DFT results

RbKCdTe2 (I-4m2) / r2SCAN+D4 / computed smallest direct gap 1.028 eV
FeGaMn2 (P4/mmm) / BEEF-vdW / DOS within ~0.2 eV of E_F 0.784 states/eV per atom / average electron speed at the Fermi level 2.200 10⁵ m/s / spin polarisation near the Fermi level 40.68 % / maximum spin magnetic moment on a single atom 2.579 μB